First-principles data

HgZnSeTe [R3m], Bi substitutional on Te, 1 in 7
functional: LAK
remark: doubtful
total spin moment m_s of the cell: 0.250 Bohr magnetons
largest on-site spin moment: 0.093 Bohr magnetons

WO3 [P4/mmm], neutral O vacancy (site 2 of 2), under -1% of biaxial strain in the (001) plane, 32-atom cell
functional: GGA-PBEsol
remark: doubtful
total spin moment m_s of the cell: 0.319 Bohr magnetons
largest on-site spin moment: 0.060 Bohr magnetons

FeGa₃ [P4₂/mnm], neutral Fe-site vacancy, 32-atom cell
functional: RPBE
remark: doubtful: the moment doesn't fit the electron count, so bands are partly filled on this k-mesh
total spin moment m_s of the cell: 1.372 Bohr magnetons
largest on-site spin moment: 0.707 Bohr magnetons

Ti₂N₂O [Cmc2₁], neutral interstitial N, 30-atom cell
functional: DFT-LDA
total spin moment m_s of the cell: 1 Bohr magnetons
largest on-site spin moment: 0.206 Bohr magnetons

Cs₂ScAgCl₆ [Fm3̄m], neutral Cl-site vacancy, 30-atom cell
functional: AM05
total spin moment m_s of the cell: 1 Bohr magnetons
largest on-site spin moment: 0.549 Bohr magnetons

Li₂TaSbO₆ [R3], Mo substitutional on Ta, 1 in 4
functional: mBJ
total spin moment m_s of the cell: 1 Bohr magnetons
largest on-site spin moment: 0.840 Bohr magnetons

GeSi₅N₈ [I4̄], neutral Si-site vacancy (site 1 of 2), 28-atom cell
functional: DFT-LDA
total spin moment m_s of the cell: 4 Bohr magnetons
largest on-site spin moment: 0.253 Bohr magnetons

argutite (GeO₂), P substitutional on O, 6.25% P
functional: DFT-LDA
total spin moment m_s of the cell: 0.981 Bohr magnetons
largest on-site spin moment: 0.349 Bohr magnetons

RbPb₂PBr₂ [P6̄m2], Ge substitutional on P, 1 in 4
functional: SCAN
remark: doubtful: the moment doesn't fit the electron count, so bands are partly filled on this k-mesh
total spin moment m_s of the cell: 0.555 Bohr magnetons
largest on-site spin moment: 0.053 Bohr magnetons

CaFCl [P6₃/mmc], neutral Ca-site vacancy, 24-atom cell
functional: GGA-PBE
remark: doubtful
total spin moment m_s of the cell: 2 Bohr magnetons
largest on-site spin moment: 0.203 Bohr magnetons

ScCu₂InO₄ [P3̄m1], neutral In-site vacancy, 32-atom cell
functional: GGA-PBE
total spin moment m_s of the cell: 3 Bohr magnetons
largest on-site spin moment: 0.228 Bohr magnetons

In₃GaSe₄ [P3m1], neutral Ga-site vacancy, 32-atom cell
functional: PBE+D3
remark: doubtful: the moment doesn't fit the electron count, so bands are partly filled on this k-mesh
total spin moment m_s of the cell: 0.759 Bohr magnetons
largest on-site spin moment: 0.110 Bohr magnetons

CrVO₄-III, Mo substitutional on vanadium, 25% Mo
functional: r²SCAN
total spin moment m_s of the cell: 12.99 Bohr magnetons
largest on-site spin moment: 2.970 Bohr magnetons

MoS₂, Re substitutional on Mo in a sheet, 14.3% Re
functional: GGA-PBE
remark: doubtful: the moment doesn't fit the electron count, so bands are partly filled on this k-mesh
total spin moment m_s of the cell: 0.555 Bohr magnetons
largest on-site spin moment: 0.143 Bohr magnetons

In2Al3As4Sb [Cm], neutral Al-on-As antisite (site 3 of 4), 30-atom cell
functional: GGA-PBE
remark: doubtful
total spin moment m_s of the cell: 0.219 Bohr magnetons
largest on-site spin moment: 0.019 Bohr magnetons

BN [P6̄m2], C substitutional on N (site 1 of 2), 7.14% C
functional: rev-vdW-DF2
total spin moment m_s of the cell: 0.916 Bohr magnetons
largest on-site spin moment: 0.251 Bohr magnetons